{"formula": "Ca2Au6Sb(10-10)", "sg": "P-3m1", "case": "11.0 Å thick", "xc": "r²SCAN+rVV10", "remark": "doubtful: it includes the strain energy of another functional's geometry", "surface energy [J m⁻²]": 1.06}